DFT results

| compound | symmetry | case | method | result | experiment |
|---|---|---|---|---|---|
| cubic CaSiO3 perovskite | - | P = 6 GPa | DFT-PBEsol | theoretical min. direct gap 5.325 eV | - |
| SnS2 | P-6m2 | - | evGW@r2SCAN | theoretical min. direct gap 1.577 eV; median photon energy of the optical transitions 6.336 eV | SnS2 (CdI2 type, P-3m1): smallest direct gap = 2.88 eV (single crystal, forbidden direct transitions, optical absorption) |